Simulation summary

Task: estimate the DFT (PBE) result for CoIrSi₂ (space group P2₁, no. 4) (remark: doubtful).
Answer: shear modulus (Hill average) 84.19 GPa, Young's modulus (Hill average) 225.9 GPa, Poisson's ratio (Hill average) 0.341, longitudinal speed of sound in a polycrystal 5.811 km/s, transverse speed of sound in a polycrystal 2.851 km/s and elastic Debye temperature 412.8 K

Q: What does HSE06@PBE give for neutral interstitial Si in zinc silicon nitride (ZnSiN₂) (space group P3m1, no. 156) (36-atom simulation cell)?
A: The calculated widest gap near the Fermi level is 1.747 eV and the calculated gap between filled and empty levels is 1.747 eV.

Task: estimate the DFT (PBE) result for a neutral Ir antisite on the Mn site in Mn₂IrFe (space group Fm-3m, no. 225) (32-atom simulation cell).
Answer: mean outward shift of the defect site's first shell of neighbours 0.034 Å and largest shift of a host atom 0.074 Å

Q: What does RPBE give for the ordered Ge₀.₂₅Si₀.₇₅(11-20) surface (space group R3m, no. 160) (d_slab = 7.8 Å, hydrogen termination)?
A: The electron affinity is 3.39 eV.

Task: estimate the DFT (PBE) result for the rutile molybdenum dioxide(100) surface (11.7 Å slab).
Answer: work function 4.68 eV
Measurements on MoO2 (P21/c) find a work function of 5.9 eV (photoemission spectroscopy).

Task: estimate the DFT (PBE) result for rock-salt nickel(II) oxide (remark: not the ground state; doubtful).
Answer: density of states within about 0.2 eV of the Fermi level 0.563 states/eV per atom and spin polarisation near the Fermi level 8.50 %

Task: estimate the PBE0@PBE result for the TeSe₅(100) surface (space group C2, no. 5) (15.8 Å slab) (remark: doubtful: the step to a band edge, which was taken from another method's bands, may not hold here).
Answer: calculated band gap 1.42 eV

Q: What does PET-OMat-S (machine-learned potential) give for TaNbCN (space group R3m)?
A: The volume is 11.2 Å³/atom.

Q: What does WC give for the Ti₂HfN₃(110) surface (space group I4/mmm, no. 139) (4.3 Å slab) (remark: doubtful: it includes the strain energy of another functional's geometry)?
A: The surface energy is 1.69 J/m2.

Q: What does DFT-LDA give for the (111) surface of NiSi2 (space group Fm-3m) (6.2 Å film)?
A: The density of states within about 0.2 eV of the Fermi level is 0.427 states/eV per atom.

Q: What does DFT (PBEsol) give for a sheet of CrBr3?
A: The ionization energy is 6.11 eV.

Task: estimate the PET-OMat-S (machine-learned potential) result for Cu₄Ru₄Zr₂YTb (space group P3m1, no. 156).
Answer: bulk modulus 128 GPa

Task: estimate the revPBE result for Cs2SnBr2I4 (space group I4/mmm) (remark: doubtful).
Answer: hole mass (harmonic mean over directions) 0.947 m_e

Q: What does DFT (PBE) give for the (010) surface of Mg3Zn3SSe5 (space group Cm) (6.2 Å film)?
A: The electron affinity is 3.59 eV.

Task: estimate the PBE+D3(BJ) result for a freestanding sheet of ordered W₀.₅Mo₀.₅Te₂ (space group Cm, no. 8) (1-layer slab).
Answer: formation energy -0.05 eV/atom

Task: estimate the DFT (PBEsol) result for Ga4AlP4Sb (space group Cm).
Answer: formation energy -0.34 eV/atom